OH-terminated amorphous SiO2 (4.1 OH nm⁻²), reaction ethanedithiol → C2H5S2* + H* (by S-H scission, opening one of the surface's Si-O bonds; ethanedithiol = 1,2-ethanedithiol), 1.45 nm² slab cell, gas phase at 10 Pa; transition-state theory on rev-vdW-DF2//r2SCAN+rVV10 (remark: this method missed its lab check on sticking probabilities; one patch of a glass that a learned potential made; the product can fall back, so it assumes a further step that takes 1 s; the slab has a lower form); base-10 logarithm of the per-site net rate in s⁻¹ at 150 °C, assuming no competing reactions -11.0; base-10 logarithm of the per-site net rate in s⁻¹ at 250 °C, assuming no competing reactions -11.5; base-10 logarithm of the per-site net rate in s⁻¹ at 350 °C, assuming no competing reactions -11.9; base-10 logarithm of the per-site net rate in s⁻¹ at 450 °C, assuming no competing reactions -12.1
a-Si3N4 (F: 4.3 nm⁻², NH: 4.3 nm⁻²), reaction aniline → NHPh* + H* (by N-H scission, opening one of the surface's Si-N bonds), 1.16 nm² slab cell, gas phase at 10 Pa; transition-state theory on rev-vdW-DF2//r2SCAN+rVV10 (remark: this method missed its lab check on sticking probabilities; its edge-sharing tetrahedra may be unusually reactive; one patch of a glass that a learned potential made; the product can fall back, so it assumes a further step that takes 1 s; the slab has a lower form); base-10 logarithm of the per-site net rate in s⁻¹ at 150 °C, assuming no competing reactions -5.1; base-10 logarithm of the per-site net rate in s⁻¹ at 250 °C, assuming no competing reactions -4.6; base-10 logarithm of the per-site net rate in s⁻¹ at 350 °C, assuming no competing reactions -5.7; base-10 logarithm of the per-site net rate in s⁻¹ at 450 °C, assuming no competing reactions -6.8
pristine W(110), reaction Ru(EtCp)2 → C14H17Ru* + H* (by C-H scission; Ru(EtCp)2 = bis(ethylcyclopentadienyl)ruthenium) at a full inhibitor layer of aniline (bound by aniline → C6H6N* + ½ H2; 2.0 per nm²), less one molecule per cell,, 1.48 nm² slab cell, gas phase at 10 Pa; transition-state theory on optB88-vdW//r2SCAN+rVV10 (remark: not checked against measurements; with estimated vibrations); base-10 logarithm of the per-site net rate in s⁻¹ at 150 °C, assuming no competing reactions 4.2; base-10 logarithm of the per-site net rate in s⁻¹ at 250 °C, assuming no competing reactions 4.1; base-10 logarithm of the per-site net rate in s⁻¹ at 350 °C, assuming no competing reactions 4.1
OH-terminated amorphous HfO2 (6.7 OH nm⁻²), reaction [C4H9S]* + Ru(tmm)(CO)3 → [C4H9S]Ru(tmm)(CO)2* + CO (Ru(tmm)(CO)3 = tricarbonyl(trimethylenemethane)ruthenium) at a full inhibitor layer of butanethiol (bound by BuSH + OH* → C4H9S* + H2O; 3.3 per nm²), 1.19 nm² slab cell, gas phase at 10 Pa; transition-state theory on rev-vdW-DF2//r2SCAN+rVV10 (remark: not checked against measurements; an unconfirmed saddle; one patch of a glass that a learned potential made; with estimated vibrations); base-10 logarithm of the per-site net rate in s⁻¹ at 150 °C, assuming no competing reactions -13.9; base-10 logarithm of the per-site net rate in s⁻¹ at 250 °C, assuming no competing reactions -11.2; base-10 logarithm of the per-site net rate in s⁻¹ at 350 °C, assuming no competing reactions -9.4